Q: What does r2SCAN give for ScCo4Pd (No. 216)?
A: The net magnetic moment is 1.1 μB per atom.

Task: estimate the r2SCAN result for NaVO(PO4) (sodium vanadium oxyphosphate) (No. 9).
Answer: largest atomic moment 0.72 μB, magnetisation 0.00 T and lead of parallel spins over the best other order -2 meV per magnetic atom